Relaxed structures from a DFT study of tmm adsorbed on Al-terminated NiAl(100)

They can include metastable forms and reference structures, such as a clean host or a free molecule. Learned potentials proposed many of the starting structures, and made any amorphous part.

A slab (Al48C4H6Ni36), relaxed in rev-vdW-DF2 with the first 48 atoms held:
94
Lattice="10.3862 0 0 -3.9947 9.5872 0 0 0 27.5" pbc="T T F"
Al 1.997 0.4 6
Al 5.992 1.198 6
Al -0.399 1.997 6
Al 3.595 2.796 6
Al 7.59 3.595 6
Al 1.198 4.394 6
Al 5.193 5.193 6
Al -1.198 5.992 6
Al 2.796 6.791 6
Al 6.791 7.59 6
Al 0.399 8.389 6
Al 4.394 9.188 6
Ni 0 0 7.44
Ni 3.995 0.799 7.44
Ni 7.989 1.598 7.44
Ni 1.598 2.397 7.44
Ni 5.593 3.196 7.44
Ni -0.799 3.995 7.44
Ni 3.196 4.794 7.44
Ni 7.19 5.593 7.44
Ni 0.799 6.392 7.44
Ni 4.794 7.19 7.44
Ni -1.598 7.989 7.44
Ni 2.397 8.788 7.44
Al 1.997 0.4 8.881
Al 5.992 1.198 8.881
Al -0.399 1.997 8.881
Al 3.595 2.796 8.881
Al 7.59 3.595 8.881
Al 1.198 4.394 8.881
Al 5.193 5.193 8.881
Al -1.198 5.992 8.881
Al 2.796 6.791 8.881
Al 6.791 7.59 8.881
Al 0.399 8.389 8.881
Al 4.394 9.188 8.881
Ni 0 0 10.321
Ni 3.995 0.799 10.321
Ni 7.989 1.598 10.321
Ni 1.598 2.397 10.321
Ni 5.593 3.196 10.321
Ni -0.799 3.995 10.321
Ni 3.196 4.794 10.321
Ni 7.19 5.593 10.321
Ni 0.799 6.392 10.321
Ni 4.794 7.19 10.321
Ni -1.598 7.989 10.321
Ni 2.397 8.788 10.321
Al -0.414 1.997 11.741
Al 4.392 9.175 11.736
Al 2.034 0.417 11.76
Al 5.981 1.199 11.777
Al 3.602 2.813 11.807
Al 7.567 3.584 11.757
Al 1.213 4.427 11.772
Al 5.181 5.157 11.793
Al -1.182 6.004 11.757
Al 2.801 6.781 11.788
Al 6.785 7.577 11.766
Al 0.392 8.394 11.777
Ni 0.046 0.019 13.14
Ni -0.813 3.98 13.15
Ni 7.961 1.595 13.238
Ni 1.544 2.444 13.189
Ni 7.207 5.569 13.18
Ni 2.376 8.783 13.226
Ni 4.054 0.805 13.344
Ni 0.839 6.444 13.322
Ni 4.791 7.127 13.282
Ni -1.617 7.999 13.251
Ni 5.614 3.111 13.354
Ni 3.179 4.849 13.38
Al 4.488 9.19 14.456
Al 1.958 0.455 14.573
Al -0.422 1.997 14.601
Al 3.538 2.798 14.629
Al 7.633 3.604 14.615
Al 1.132 4.401 14.614
Al 5.255 5.151 14.634
Al -1.213 5.95 14.562
Al 6.803 7.587 14.617
Al 0.301 8.38 14.669
Al 6.067 1.11 14.76
Al 2.821 6.889 14.759
C 6.251 0.462 16.778
C 2.736 7.546 16.779
C 0.412 8.397 16.782
C 1.813 8.666 16.862
H 7.297 0.622 17.071
H 0.087 7.403 17.107
H 3.767 7.782 17.075
H -0.258 9.202 17.103
H 5.585 1.156 17.312
H 2.371 6.653 17.307

A slab (Al48C4H6Ni36), relaxed in rev-vdW-DF2 with the first 48 atoms held:
94
Lattice="10.3862 0 0 -3.9947 9.5872 0 0 0 27.5" pbc="T T F"
Al 1.997 0.4 6
Al 5.992 1.198 6
Al -0.399 1.997 6
Al 3.595 2.796 6
Al 7.59 3.595 6
Al 1.198 4.394 6
Al 5.193 5.193 6
Al -1.198 5.992 6
Al 2.796 6.791 6
Al 6.791 7.59 6
Al 0.399 8.389 6
Al 4.394 9.188 6
Ni 0 0 7.44
Ni 3.995 0.799 7.44
Ni 7.989 1.598 7.44
Ni 1.598 2.397 7.44
Ni 5.593 3.196 7.44
Ni -0.799 3.995 7.44
Ni 3.196 4.794 7.44
Ni 7.19 5.593 7.44
Ni 0.799 6.392 7.44
Ni 4.794 7.19 7.44
Ni -1.598 7.989 7.44
Ni 2.397 8.788 7.44
Al 1.997 0.4 8.881
Al 5.992 1.198 8.881
Al -0.399 1.997 8.881
Al 3.595 2.796 8.881
Al 7.59 3.595 8.881
Al 1.198 4.394 8.881
Al 5.193 5.193 8.881
Al -1.198 5.992 8.881
Al 2.796 6.791 8.881
Al 6.791 7.59 8.881
Al 0.399 8.389 8.881
Al 4.394 9.188 8.881
Ni 0 0 10.321
Ni 3.995 0.799 10.321
Ni 7.989 1.598 10.321
Ni 1.598 2.397 10.321
Ni 5.593 3.196 10.321
Ni -0.799 3.995 10.321
Ni 3.196 4.794 10.321
Ni 7.19 5.593 10.321
Ni 0.799 6.392 10.321
Ni 4.794 7.19 10.321
Ni -1.598 7.989 10.321
Ni 2.397 8.788 10.321
Al -0.409 2.004 11.749
Al 3.604 2.79 11.749
Al 5.214 5.181 11.732
Al 4.373 9.199 11.732
Al 2.005 0.376 11.759
Al 5.991 1.166 11.786
Al 7.591 3.628 11.786
Al 1.191 4.417 11.759
Al -1.177 6.013 11.816
Al 2.779 6.798 11.771
Al 6.809 7.583 11.771
Al 0.379 8.367 11.816
Ni 1.598 2.396 13.109
Ni 4.794 7.191 13.147
Ni 8 1.652 13.234
Ni 5.581 3.142 13.235
Ni 3.207 4.815 13.197
Ni 6.38 9.565 13.199
Ni 3.968 0.796 13.258
Ni -0.772 3.997 13.259
Ni 7.234 5.673 13.365
Ni 0.91 6.367 13.383
Ni -1.707 8.014 13.382
Ni 2.354 8.708 13.366
Al 5.202 5.152 14.467
Al 4.385 9.229 14.468
Al 1.948 0.478 14.612
Al 5.988 1.187 14.623
Al -0.359 1.987 14.598
Al 3.554 2.806 14.597
Al 7.594 3.607 14.624
Al 1.249 4.315 14.612
Al -1.134 5.992 14.652
Al 0.335 8.389 14.653
Al 2.939 6.772 14.78
Al 6.651 7.609 14.778
H 4.374 5.341 16.379
H 5.203 9.018 16.384
C 3.823 6.313 16.599
C 5.771 8.056 16.602
H 3.052 5.93 17.293
H 6.54 8.446 17.294
C 4.806 7.175 17.35
C 4.824 7.152 18.696
H 4.141 6.518 19.265
H 5.524 7.765 19.266
